{"formula": "AlInNi2O5", "sg": "P21", "xc": "r2SCAN+U", "remark": "the magnetic order is undecided", "maximum local magnetic moment [Bohr magnetons]": 1.72, "saturation magnetization [T]": 0.12, "energy of the lowest non-ferromagnetic order relative to the ferromagnetic state [meV per magnetic atom]": -48}
{"formula": "Mo2N5Y", "sg": "Pnc2", "xc": "r2SCAN", "mass density [g/cc]": 4.52, "energy relative to the most stable decomposition products [meV per atom]": 111, "atomization energy per atom [eV/atom]": 5.67}
{"formula": "Fe3TcO8", "sg": "C2", "case": "(20-1) surface", "xc": "r2SCAN", "workfunction [eV]": 6.22}
{"formula": "BeGaSiP3", "sg": "P21", "xc": "r2SCAN+rVV10", "average volume per atom [Å3/atom]": 17.7}
{"formula": "(CH3F)2(Cl2)", "sg": "C2/m", "xc": "rev-vdW-DF2", "average volume per atom [Å3/atom]": 13.4}
{"formula": "RaFe2O3(OH)2·9H2O", "sg": "P-1", "xc": "r2SCAN+U+rVV10", "net magnetic moment μ [μ_B/atom]": 0.00}
{"formula": "N2O7V", "sg": "P4/ncc", "xc": "r2SCAN+U+rVV10", "remark": "the magnetic order is undecided", "maximum local magnetic moment [Bohr magnetons]": 0.73, "saturation magnetization [T]": 0.00, "energy of the lowest non-ferromagnetic order relative to the ferromagnetic state [meV per magnetic atom]": 0.0}
{"formula": "FeO5RuSc", "sg": "Cmc21", "xc": "r2SCAN+U", "average volume per atom [Å3/atom]": 12.2}
{"formula": "GeIn2Se5", "sg": "P-1", "xc": "r2SCAN+rVV10", "mass density [g/cc]": 5.65, "energy relative to the most stable decomposition products [meV per atom]": 62, "atomization energy per atom [eV/atom]": 3.33}
{"formula": "La3GaO6", "sg": "Cmc21", "xc": "the RPA on the volume (on r2SCAN's orbitals)", "RPA equilibrium volume [Å3/atom]": 15.76}
{"formula": "Fe2MnV4", "sg": "I4/mmm", "xc": "r2SCAN", "heat of formation [eV/atom]": -0.12}
{"formula": "OsSe5W", "sg": "P-1", "case": "NM calculation", "xc": "r2SCAN+rVV10", "theoretical Eg [eV]": 0.38}